First-principles data

Formula, Symmetry, Case, Theory, Remark, Highest Γ-point phonon frequency [cm⁻¹]
Ga3AlP2Sb2, R3m, on the lattice of Ga3AlAs2Sb2, SevenNet-0 (machine-learned potential), without LO-TO splitting, 396
HfZnIn2, P4/mmm, -, WC, without LO-TO splitting, 182
Sn2PtS3Se3, Cm, at p = 1 GPa, rVV10, without LO-TO splitting, 303
WMoIrRh, Pmmm, -, PET-OMat-S (machine-learned potential), without LO-TO splitting, 199
NbMoSi4C6, Pmm2, -, MACE-MPA-0 (machine-learned potential), without LO-TO splitting, 804
Ti3SnN2, P63/mmc, -, PET-MAD-S 1.6 (machine-learned potential), without LO-TO splitting, 532
TiZr2S3Se3, P3m1, -, rVV10, without LO-TO splitting, 321
KO3, P21, -, HSE06, "doubtful: differences from other cells or methods may come from unequal k-meshes, smearings or other settings; without LO-TO splitting", 1143
Hf2ZrTi3N6, C2/m, at 3 GPa, r2SCAN, without LO-TO splitting, 560
Sb4Se3, R-3m, "ε_[1-100] = -2%, uniaxial", optPBE-vdW, without LO-TO splitting, 189
CsTlPb2Cl6, R3, -, HSE06, without LO-TO splitting, 238
CrB-type YGe, -, -, HSE06, without LO-TO splitting, 212
KNaAg2Se2, P-3m1, -, PBEsol, without LO-TO splitting, 168
CdPt2Si2, C2/m, at the lattice parameters of MgPt2Si2, PBEsol, without LO-TO splitting, 435
1T-SnSe2, P-3m1, "ε_[11-20] = +4.5%, uniaxial", r²SCAN+D3(BJ), without LO-TO splitting, 244
Ga3NPAs, Imm2, -, PET-OMAD-S (machine-learned potential), without LO-TO splitting, 454
Sn2PtSe6, P-31m, "+1.5% equibiaxial strain in (0001), other strain components zero", rVV10, without LO-TO splitting, 206
TiSiC2, P63mc, at p = 10 GPa, r2SCAN, without LO-TO splitting, 858
B4P2AsSb, Pmm2, at p = 5 GPa, PBEsol, without LO-TO splitting, 763
CaGeC, P4/nmm, -, MACE-MPA-0 (machine-learned potential), without LO-TO splitting, 708
WAs2, C2/m, "ε_[010] = +3%, uniaxial", PBEsol, without LO-TO splitting, 291
Rb2K2SeS, Pmn21, "+1% equibiaxial strain in (010), other strain components zero", PBEsol, without LO-TO splitting, 179
YLuV2Se8, I-4, -, r2SCAN, without LO-TO splitting, 348
VPt2, I4/mmm, -, PET-MAD-S 1.6 (machine-learned potential), without LO-TO splitting, 199
TbZnSn2, P4/nmm, -, PBEsol, without LO-TO splitting, 171
AlNbO4, P2/c, -, PBEsol, without LO-TO splitting, 828
Ba2Zn2As2O, I4/mmm, -, HSE06, without LO-TO splitting, 368
MgCd3S4, C2/m, -, PBEsol, without LO-TO splitting, 276
HfAl5, Cmmm, +2% uniaxial strain along [001], PET-OMat-S (machine-learned potential), without LO-TO splitting, 292
Ta4ZnC2P, P-6m2, -, HSE06, without LO-TO splitting, 675
BaSiP2O8, C2/m, at 1.5 GPa, r2SCAN, without LO-TO splitting, 1220
CrRh, Pmma, -, PBEsol, without LO-TO splitting, 264